## one Li atom on defect-free freestanding single-layer 1T-TiS2, where it lands
r2SCAN+rVV10 results
Bader charge of Li: 0.91 e
Hirshfeld moment of Li: 0.00 μB
net spin moment: 0 μB
shortest Li-S distance: 2.37 Å

## TiAl3 [I4/mmm, tetragonal], vacancy-mediated migration of lithium, on Al's site, paired with a vacancy of Al
r²SCAN results
Bader charge of Li (at the transition state): 0.83 e
magnetic moment of Li (at the transition state): 0.0 μB
relaxation volume (at the transition state): 0.5 Å³
shortest Li-Al distance (at the transition state): 2.63 Å
shortest Li-Ti distance (at the transition state): 2.87 Å